r²SCAN predicts that an O atom (bonded to 3 Ga; 2.82 Å from the defect) at an O vacancy with one H 2.4 Å away (charge -1; as H on metal; the missing O was bonded to 3 Ga; the metals nearest to the vacant site are Ga at 1.5 Å, Ga at 1.7 Å, Ga at 2.1 Å, Ga at 3.1 Å and Zn at 3.4 Å) in amorphous Ga-Zn oxide (Ga:Zn = 5:1) (remark: such values missed their lab check; a learned potential made the glass; metals trap two of the electrons) has a quadrupole coupling C_Q of ¹⁷O of 5.22 MHz and a field-gradient asymmetry η of 0.63.
r2SCAN+rVV10 predicts that the etch step F(g) → F (on its neighbour Si), with the surface's Si-Si parted (the first reaction of F• near the C-Si back bond of (*Si)CF3; once the site has reacted with 2 F2; C in place of the reacting Si atom) on dimer-reconstructed Si(100)-(2×1) surface with each dimer atom capped by one F (surface unit cell of 1.18 nm²) (remark: not checked against measurements) has a reaction energy (from the separated reactants to the product) of -3.55 eV.
PBEsol ΔSCF on r2SCAN+rVV10 geometries predicts that a C atom (bonded to 3 H and O; one of 3 alike) of intact adsorbed Si(nPr)(OMe)3 on clean Ru(0001) surface (surface coverage 0.63 nm⁻²) (remark: not checked against measurements) has a core-level C 1s binding-energy shift (relative to C bonded to 3 H and O in gaseous Si(nPr)(OMe)3, a mean over 3 such atoms, after adding the adsorbate-free surface's work function) of -0.71 eV.
ωB97M-V/SMD//B3LYP-D4 with 12 explicit outer waters plus a DLPNO-CCSD(T) correction found without them predicts that [Ir(H2O)6]³⁺ + C3H4N2 ⇌ [Ir(C3H4N2)(H2O)5]³⁺ + H2O in water (ligand, in any protonation state: pyrazole) (remark: the same calculation in ωB97M-V/SMD missed its lab check; the method's mean absolute error on like measurements is 2.3 log units) has a log10 of the binding constant at 25 °C of 11.1.
r2SCAN+rVV10//rev-vdW-DF2 gives the reaction Al(N(CH3)2)(Me-amd)* → Al(Me-amd)* + N(CH3)2* on Al/Cu-terminated η2-CuAl(001) (axes b < c < a) (Me-amd: N,N'-dimethylacetamidinate) (remark: this method puts whole depositions too far uphill) a reaction energy (each species adsorbed separately) of 0.63 eV.
PBEsol predicts that the band of the W-O stretch of O bonded to Ga and W (mixed with the Ga-O stretch of O bonded to Ga and W; one mode per cell) at the reacting site after the step O-WF5* + H2O → O-WF4(OH)* + HF (earlier: WF6 binds at O-H and loses F as HF) on amorphous InGaZnO4 with 6.9 OH per nm² (1.2 nm² cell) (remark: such values missed their lab check in r2SCAN+rVV10; one small patch, and a learned potential made the glass; the product may have lower forms) has a harmonic wavenumber of 838 cm-1.
r²SCAN predicts that an O atom (bonded to 1 In, 1 Ga and 2 Zn; 3.24 Å from the defect) at an O vacancy holding one H (charge -1; as H on metal; the missing O was bonded to 1 In, 1 Ga and 2 Zn; nearest metals Ga at 1.5 Å, Zn at 1.9 Å, In at 2.0 Å, Zn at 2.7 Å and Zn at 2.8 Å) in amorphous indium gallium zinc oxide with an atomic ratio of In:Ga:Zn = 5:1:6 (remark: such values missed their lab check; a learned potential made the glass; it may ionize in a larger cell; metals trap two of the electrons, and in HSE06 such forms are almost never as stable as charge +1) has a quadrupole coupling C_Q of ¹⁷O of -3.43 MHz and a field-gradient asymmetry η of 0.66.
harmonic transition-state theory on RPBE//rev-vdW-DF2 gives the decomposition of surface-bound Al(CH3)3Cl to surface-bound Al(CH3)2Cl and CH3 on aluminum-terminated NiAl(100) a log10 of the backward rate constant in s⁻¹ (300 °C, per site at unit coverages) of 0.0.
HSE06 on r2SCAN geometries gives an O atom (bonded to 2 In and 1 Zn; 3.63 Å from the defect) at an O vacancy holding one H (charge +1; as H on metal; the missing O was bonded to 1 In and 3 Zn; nearest metals Zn at 2.0 Å, Zn at 2.2 Å, In at 2.6 Å, Zn at 2.7 Å and Zn at 3.2 Å) in In-Zn-O in the amorphous phase (In:Zn at. ratio 1:5) (remark: such values missed their lab check; a learned potential made the glass) a quadrupole coupling C_Q of ¹⁷O of 6.01 MHz.
r2SCAN+rVV10 predicts that the band of the rock of CH3 bonded to Si (mixed with the antisymmetric Si-C stretch of CH3 bonded to Si; the 2nd highest in wavenumber of 3 such; 2 modes per cell) at the reacting site after the step N-H* + SiMe3(NMe2) → N-SiMe3* + HNMe2 on GaN(10-10) fully covered with Ga–NH2 and N–H groups (one adsorbate per top-layer Ga or N) (1.0 nm² supercell) (remark: not checked against measurements; the product may have lower forms) has an infrared intensity (per cell, field normal to the surface) of 4.4 km/mol.
r2SCAN ΔSCF on r2SCAN+rVV10 geometries predicts that a surface Cu atom (bonded to 11 Cu, and to Si of the adsorbate; 1.2 Å below the adsorbate-free surface's top heavy atom) beside the adsorbed product of the step SiH2Cl2 → SiH2Cl* + Cl* on clean Cu(110) surface (surface coverage 0.93 nm⁻²) (remark: its lab check passed, but had no case like this; the product may have lower forms) has a core-level Cu 2p3/2 binding energy (from the Fermi level, calibrated to one measured line) of 933.09 eV, a core-level Cu 2p3/2 binding-energy shift (relative to the substrate's own line) of 0.29 eV, an initial-state part of the Cu 2p3/2 shift (relative to the substrate's own line) of 0.39 eV and a final-state (screening) part of the Cu 2p3/2 shift (relative to the substrate's own line) of -0.10 eV.
HSE06 gives an interfacial Si dangling bond (O₂Si back-bonds) at the Si(001)/SiO2 interface, structural model 2 (0.9 Å into the amorphous SiO2 from interface 1, total charge 0, reaction: Si-F + H2O → Si-OH + HF) (remark: one path at one site in one model; not checked against measurements) an energy of the initial state relative to the neutral passivated site alone and H2O in the gas of -0.08 eV and an energy of the transition state relative to the neutral passivated site alone and H2O in the gas of 1.34 eV.
r²SCAN predicts that S_i diffusion in theta-aluminum oxide [C2/m] (path: the lowest for long-range travel along one line, charge -2) (remark: a rival form or path lies close; not checked against measurements) has a migration barrier at a hydrostatic volume change of -1.5% of 1.789 eV, a migration barrier at a hydrostatic volume change of +1.5% of 1.719 eV, a migration barrier at +2% biaxial strain in the (001) plane of 1.360 eV, a migration barrier at -1% strain under uniaxial stress along [100] of 1.932 eV and a migration barrier at +1% strain under uniaxial stress along [100] of 1.570 eV.
r2SCAN+rVV10 gives the band of the O-C stretch of CH3 bonded to O (mixed with the Hf-O stretch of O bonded to C and Hf; the highest in wavenumber of 3 such; one mode per cell) at the reacting site before the step O-Hf(OMe)3* + H2S → O-Hf(OMe)2(SH)* + MeOH (earlier: Hf(OMe)4 monomer binds at O-H and loses OMe as MeOH) on low-cristobalite SiO2(101) (single-silanol coverage: 4.9 nm⁻²) (1.6 nm² supercell) (remark: such values missed their lab check in r2SCAN+rVV10) a harmonic wavenumber of 1207 cm-1 and a harmonic wavenumber with D in place of H of 1204 cm-1.
HSE06 gives Nb on Hf's site next to Sr on Hf's site in monoclinic HfO2 [P21/c] (charge -2, spin 1/2, about C1 symmetry, nucleus: O with 1 Nb at 2.04 Å and 2 Hf at 2.06 to 2.12 Å, 2.04 Å from the atom with the most spin) a principal ¹⁷O hyperfine value (smallest in size) of -4.44 MHz, a principal ¹⁷O hyperfine value (middle in size) of 6.21 MHz, a principal ¹⁷O hyperfine value (largest in size) of 7.79 MHz and a core-polarization part of the isotropic ¹⁷O hyperfine coupling of 1.36 MHz.
r²SCAN predicts that an O atom (of a hydroxyl; neighbours Ga at 1.95 Å (which has 5 O), In at 2.20 Å (6 O); H at 0.969 Å; 0.97 Å from the defect) at interstitial H (charge -1; as a hydroxyl; nearest metals Ga at 2.5 Å, In at 2.7 Å, Ga at 2.7 Å, Ga at 2.9 Å and Ga at 2.9 Å) in In-Ga-O in the amorphous phase (In:Ga at. ratio 1:5) (remark: such values missed their lab check; a learned potential made the glass; metals trap two of the electrons, and in HSE06 such forms are almost never as stable as charge +1; the sign means little, as η is near 1) has a quadrupole coupling C_Q of ¹⁷O of 7.00 MHz and a field-gradient asymmetry η of 0.87.